Calculated properties

With DFT-r2SCAN, we obtain for TaAu$_3$ [P$\bar{6}$m2] a 5d orbital population per Ta atom (occupied states) of 4.0, a DOS-weighted average of E − E$_F$ over occupied Ta 5d states of -2.59 eV, a 5d orbital population per Au atom (occupied states) of 9.7 and a DOS-weighted average of E − E$_F$ over occupied Au 5d states of -4.72 eV.